Simulation summary

GeSiO4(100) surface (No. 113), 8.6 Å thick layer
functional: HSE06@PBE
IP: 9.8 eV

CsCl (caesium chloride), slab cut parallel to the (110) plane, approximately 8 Å thick, with Rb on the outermost Cs sites
functional: r²SCAN
E_vac − E_CBM: 0.8 eV